- Rb₃PO₄(100) surface [Pnma, no. 62], O termination above 2 Rb, from the bulk band edges: DFT-r2SCAN electron affinity 0.67 eV
- Cs₂IrCl₆(331) surface [Fm-3m, no. 225], 2 Cl termination above CsCl, from the bulk band edges: DFT-HSE06 electron affinity 5.82 eV